DFT results

compound & method & remark & log₁₀ of the upper-bound high-pressure-limit rate coefficient in s⁻¹ at 200 °C & log₁₀ of the upper-bound high-pressure-limit rate coefficient in s⁻¹ at 300 °C & log₁₀ of the upper-bound high-pressure-limit rate coefficient in s⁻¹ at 400 °C \\
\hline
gas-phase reaction SiMe3(tBu) → SiMe3 + tBu & a collision-limit estimate on CCSD(T)//PBE0-D3(BJ) & not checked against measurements & -17.9 & -11.2 & -6.5 \\